A surface Zn atom (bonded to 3 O; 1.4 Å below the adsorbate-free surface's top heavy atom) beside reacted H2O (split into OH (on Ga and In) and H (on O)) on clean amorphous InGaZnO4 surface (at a coverage of 0.86/nm²) was studied in PBEsol ΔSCF on r2SCAN+rVV10 geometries (remark: its lab check passed, but had no case like this; one small patch, and a learned potential made the glass; other products may be lower), where its core-level Zn 2p3/2 binding-energy shift (relative to the substrate's own line) equals 1.05 eV. Within r2SCAN ΔSCF on r2SCAN+rVV10 geometries, a surface Zn atom (bonded to 3 O and 2 F; 1.1 Å below the surface's top heavy atom; one of 6 alike) of fluorinated wurtzite ZnO(0001), with 5.6 bridging F per nm² (remark: its lab check passed, but had no case like this; the slab has an unscreened polarization field; the slab's own field lowers the top's lines by roughly 0.2 eV against the substrate's) is found to have a core-level Zn 2p3/2 binding-energy shift (relative to the substrate's own line) of 0.50 eV and an initial-state part of the Zn 2p3/2 shift (relative to the substrate's own line) of -0.03 eV.